Calculated properties

With rSCAN, we obtain for orthorhombic BeHgCdS3 [Imm2] (remark: doubtful: it includes the strain energy of another functional's geometry) a formation energy from the elements of -0.7 eV per atom.
With DFT (LDA), we obtain for rhombohedral PbBi2S4 [R-3m] a formation energy from the elements of -0.6 eV per atom.
Calculations on rhombohedral Hf2ReMn3 [R-3m] with vdW-DF-C09 (remark: doubtful: it includes the strain energy of another functional's geometry) yield a formation energy from the elements of -0.3 eV per atom.
With DFT (PBEsol), we obtain for Ag4Hg2Si2SeSTe6 [P1] a formation energy from the elements of -0.1 eV per atom.
With DFT (r2SCAN), we obtain for orthorhombic ScFeCo [Imma] a formation energy from the elements of -0.3 eV per atom.
With hybrid DFT (HSE06), we obtain for tetragonal MoZrCN [P4mm] (remark: doubtful: it includes the strain energy of another functional's geometry) a formation energy from the elements of -0.7 eV per atom.
Calculations on rhombohedral Ba2LiO2F [R-3m] with SevenNet-0 (machine-learned potential) yield a formation energy from the elements of -2.6 eV per atom.
With PET-OMat-S (machine-learned potential), we obtain for CoAu2In2 [P3m1] a formation energy from the elements of 0.0 eV per atom.